Simulation summary

Compound	Space group	System	Functional	Remark	Arrhenius activation energy of the basal-plane mass-transport diffusion coefficient of Nb (not the tracer coefficient) at 300 °C [eV]	log10 D of Nb (D in cm²/s, net transport, not tracer) at 100 °C, perpendicular to the c axis	log10 D of Nb (D in cm²/s, net transport, not tracer) at 300 °C, perpendicular to the c axis	log10 D of Nb (D in cm²/s, net transport, not tracer) at 400 °C, perpendicular to the c axis
niobium disilicide	P6$_{2}$22	Nb excess of 0.2 at.%	RPBE + transition-state theory with r2SCAN vibrations	the same calculation in r2SCAN missed its lab check on diffusion in compounds; a lower path may exist	2.10	-33.2	-23.1	-20.4